{"compound": "uncoated Cu2O(111) substrate", "system": "ordered monolayer of the thiol C11H24OS (R-SH → RS* + H*, R = 11-hydroxyundecyl, H* on a surface anion)", "method": "optB88-vdW on rev-vdW-DF2 geometries", "remark": "this kind of calculation missed its lab check; a non-stoichiometric surface may be more stable; at one density or more, the molecules pull a cation off the surface, and may etch it; at one density or more, includes a rearrangement of the surface", "packing density with the lower energy per molecule (3.23 vs. 4.84) [molecules/nm²]": 4.84}
{"compound": "a-InGaZnO4 (low density, 5.53 g/cc)", "system": "O atom (bonded to 1 In, 1 Ga and 1 Zn; 3.02 Å from the defect) at interstitial H (charge -1; as a hydroxyl; nearest metals Ga at 2.3 Å, Zn at 2.4 Å, Zn at 2.7 Å, Ga at 2.8 Å and In at 2.9 Å)", "method": "DFT (r2SCAN)", "remark": "not checked against measurements; a learned potential made the glass; metals trap two of the electrons, and in HSE06 such forms are almost never as stable as charge +1; without the cell's charged background, about 0.2 eV higher per unit of positive charge; with the core hole its sign may differ", "O 1s binding energy shift in the initial-state approximation, relative to the O mean in the pristine film [eV]": -0.01, "initial-state chemical shift of the O 1s XPS binding energy from the same atom's defect-free value [eV]": 0.25}
{"compound": "trigonal yttrium oxyfluoride", "system": "S_F, each chemical potential set to the energy per atom of the pure element", "method": "hybrid DFT (HSE06)", "remark": "an unsure finite-size correction; not checked against measurements", "defect formation energy ΔHD,q (q = +5, EF = EV) [eV]": -3.59}
{"compound": "β-silicon nitride", "space_group": "No. 176", "system": "Au_Si, charge -2, spin 1/2, about C1 symmetry, nucleus: Si with 4 N at 1.66 to 1.75 Å, 3.17 Å from the atom with the most spin", "method": "hybrid DFT (HSE06)", "spin density integrated over the atom's Voronoi cell [electrons]": 0.004, "integrated s spin density inside the atomic PAW sphere [electrons]": -0.001, "Nd↑ − Nd↓ in the atom's PAW sphere [electrons]": 0.004}
{"compound": "H/Ge(111)", "system": "reaction SiH3(g) + H* → SiH4(g) (abstraction by a radical) at a surface Ge atom, 1.25 nm² slab cell", "method": "r2SCAN+rVV10", "remark": "not checked against measurements", "overall reaction energy, from separated reactants to separated products [eV]": -0.83}
{"compound": "cluster of 5 Ir atoms on pristine, unpassivated wurtzite ZnO(10-10)", "system": "most favorable adsorption geometry found, cluster unreacted with the surface", "method": "DFT-PBEsol", "remark": "the same calculation in r2SCAN+rVV10 missed its lab check; a larger cell may hold a lower, longer shape; rests on an intact structure that is metastable against reacting with the surface; the flat form isn't level", "Eb = [n E_adatom/slab − E_cluster/slab − (n − 1) E_slab]/n [eV]": 2.62, "energy to remove one atom from the cluster as an isolated adatom [eV]": 3.54, "formation energy per atom with respect to bulk metal [eV]": 2.69, "average binding energy per atom of the supported cluster, free-atom reference (positive = bound) [eV]": 5.69}
{"compound": "elementary step SiClF* → SiF* + Cl* at the Si/Ti-terminated (0001) surface of Ti5Si3", "method": "r2SCAN+rVV10//rev-vdW-DF2", "remark": "the same calculation in rev-vdW-DF2 missed its lab check; run without spin, with rev-vdW-DF2's change with spin added; the program warned about an electronic state; the barrier may be too low, as DFT didn't follow the whole path", "ETS − EIS, with the adsorbed reactant as initial state [eV]": 0.53}
{"compound": "rutile MgF2", "space_group": "P42/mnm", "system": "Mo on Mg's site", "method": "hybrid DFT (HSE06)", "remark": "a charge may not be stable; a further charge may be stable", "lowest stable charge state [e]": -2}
{"compound": "Ni occupying Ti sites at the (011) twin plane in C54 TiSi2", "system": "solute loading 0.88 atoms nm⁻², a the shortest axis, c the longest", "method": "LAK + Landauer transport", "remark": "the same calculation in r2SCAN missed its lab check on pure metals' clean boundaries; may not be converged", "ΔRA relative to the clean boundary [fΩ m²]": 0.427, "RA product [fΩ m²]": 1.24, "1 − T̄ (T̄ = mean electron transmission probability) [%]": 43.3, "Landauer G/A [×10¹⁵ S/m²]": 0.3490}
{"compound": "Ir(O)H → IrH + O (gas phase)", "method": "CCSD(T)//ωB97X-D3(BJ)", "remark": "not checked against measurements; some of this molecule's thresholds have a large triples correction", "bond dissociation energy at 0 K [eV]": 4.71}
{"compound": "Heusler ScCu2Ga", "system": "crystal structure from r2SCAN", "method": "PBEsol + Boltzmann transport with a constant mean free path", "remark": "the same calculation in r2SCAN missed its lab check", "295 K ordinary Hall coeff. (low field, − for electrons, + for holes) [×10⁻¹⁰ m³/C]": 2.56}
{"compound": "near-interface oxygen vacancy in a-Al2O3/a-InGaZn4O7", "system": "interface 1, depth 1.0 Å into a-InGaZn4O7, CN(Al) = 1, CN(Ga) = 2, CN(Zn) = 1", "method": "hybrid DFT (HSE06)", "remark": "one site in one model", "net spin magnetic moment in charge state +2 [μB]": 0.00, "shortest Ga···Ga separation across the vacancy, charge state +2 [angstrom]": 4.86}
{"compound": "Σ51 (117)[1-10] symmetric tilt grain boundary in CsCl-type IrAl", "method": "LAK + Landauer transport", "remark": "the same calculation in r2SCAN missed its lab check on pure metals' clean boundaries; may not be converged", "RA product [fΩ m²]": 7.26, "1 − T̄ (T̄ = mean electron transmission probability) [%]": 67.6, "Landauer G/A [×10¹⁵ S/m²]": 0.09312}
{"compound": "*CHCHCHC + *O → *CCHCHC + *OH on Ir(111)", "method": "harmonic transition-state theory on optB88-vdW//rev-vdW-DF2", "remark": "the same calculation in rev-vdW-DF2 missed its lab check on barriers", "log10 of the forward rate constant in s⁻¹ at 200 °C, per site at unit coverages": -1.3, "log10 of the forward rate constant in s⁻¹ at 300 °C, per site at unit coverages": 1.3, "log10 of the forward rate constant in s⁻¹ at 400 °C, per site at unit coverages": 3.1, "log10(k_rev/s⁻¹) at 300 °C, per site at unit coverages": 1.3}
{"compound": "ZrCl4 adsorbed on low-cristobalite SiO2(101) with a surface Si–CH3 density of 4.9 nm⁻²", "system": "adsorbed as the whole molecule, 0.61 per square nanometre", "method": "ωB97M-V//r2SCAN+rVV10", "remark": "not checked against measurements", "adsorption energy (negative if bound) [eV]": -0.36}
{"compound": "(10-14) surface of MgCl2", "system": "reaction Mg* + pyridine(g) → Mg(py)* (py = pyridine) at a top Mg atom (originally bonded to 5 Cl), lateral cell area of 1.56 nm²", "method": "ωB97M-V//r2SCAN+rVV10", "remark": "not checked against measurements", "ΔE_rxn for the ligand-uptake step [eV]": -1.30}
{"compound": "clean (100) surface of TiN", "system": "reaction [C4H7O]* + Mo(PhEt)2 → [C4H7O]Mo(PhEt)* + PhEt (Mo(PhEt)2 = bis(ethylbenzene)molybdenum) at a full inhibitor layer of butanal (bound by butanal → C4H7O* + ½ H2; 5.6 per nm²), lateral cell area: 1.78 nm²", "method": "rev-vdW-DF2//r2SCAN+rVV10", "remark": "not checked against measurements; a higher saddle may lie on the way; from a constrained structure, not a true saddle; its electronic state is in doubt", "activation barrier from the adsorbed state [eV]": 4.93}
{"compound": "aluminum nitride", "system": "O_N, charge 0, spin 1/2, about Cs symmetry, nucleus: Al with 4 N at 1.87 to 1.90 Å, 3.12 Å from the atom with the most spin, mean of 2 alike", "method": "DD-PBE0 on HSE06 geometries", "remark": "this charge is never the stable one; the isotropic part lacks core polarization", "isotropic component of the aluminum-27 hyperfine interaction [MHz]": 32.3, "²⁷Al anisotropic hyperfine constant b (A∥ = a + 2b) [MHz]": 1.59}
{"compound": "a-HfO2 with a surface OH coverage of 6.7 per nm²", "system": "reaction O-[C4H12NSi]* + HfCp(NMe2)3 → O-Hf(C5H5)(NMe2)2* + [C4H12NSi]NMe2 (HfCp(NMe2)3 = (cyclopentadienyl)tris(dimethylamido)hafnium) at a full inhibitor layer of bis(dimethylamino)dimethylsilane (bound by SiMe2(NMe2)2 + H* → SiC4H12N* + C2H7N; 1.7 per nm²), A = 1.19 nm², P = 10 Pa", "method": "transition-state theory on rev-vdW-DF2//r2SCAN+rVV10", "remark": "not checked against measurements; a higher saddle may lie on the way; an unconfirmed saddle; one patch of a glass that a learned potential made; other bonds change too; with estimated vibrations", "log10 of the rate constant from the adsorbed state in s⁻¹ at 250 °C": -11.7}
{"compound": "H_i near the a-HfO2/a-Al2O3 interface", "system": "depth of 0.8 Å in amorphous Al2O3 from interface 2, 1 O neighbor(s) in charge state +1, 2 Hf neighbor(s) in charge state -1", "method": "HISS", "remark": "one site in one model; not converged with the cell's size; its depth differs with its charge; the same calculation in HSE06 missed its lab check", "+1/-1 trap level above the valence band edge of amorphous HfO2 [eV]": 3.88}
{"compound": "α-alumina", "system": "v_Al-N_O complex, charge -3, spin 1/2, about C1 symmetry, nucleus: O with 4 Al at 1.83 to 1.97 Å, 2.67 Å from the atom with the most spin", "method": "hybrid DFT (HSE06)", "l = 1 component of the spin population in the atom's PAW sphere [electrons]": 0.012}
{"compound": "bare Cu(111) slab", "system": "reaction RuCp2 → C10H9Ru* + H* (by C-H scission; RuCp2 = bis(cyclopentadienyl)ruthenium) at a full inhibitor layer of acetic acid (bound by AcOH → C2H3O2* + ½ H2; 6.7 per nm²), less one molecule per cell,, lateral cell area: 1.48 nm²", "method": "rev-vdW-DF2//r2SCAN+rVV10", "remark": "not checked against measurements; an unconfirmed saddle; the inhibitors move aside, over an unknown barrier", "transition-state energy referenced to the reactants at infinite separation [eV]": 2.22, "activation barrier from the adsorbed state [eV]": 2.73, "increase in TS energy caused by the inhibitor, relative to the uninhibited surface, each at its best site [eV]": 1.76}
{"compound": "the gas-phase reaction Li(guan) → Li + guan", "system": "guan: N,N'-diisopropyl-2-dimethylamidoguanidinato", "method": "ωB97M-V//PBE0-D3(BJ)", "remark": "not checked against measurements", "bond dissociation energy at 298 K (as an enthalpy) [kJ/mol]": 367.7, "ΔGr at 298 K and 1 bar [kJ/mol]": 328, "ΔGr at 500 K and 1 bar [kJ/mol]": 301, "ΔGr at 700 K and 1 bar [kJ/mol]": 274}
{"compound": "gas-phase reaction HfF3 → HfF2 + F", "method": "PBE0-D3(BJ)", "remark": "not checked against measurements", "reaction enthalpy at 298 K [kJ/mol]": 649.1, "ΔrS at 298 K, 1 bar [J/(mol K)]": 128}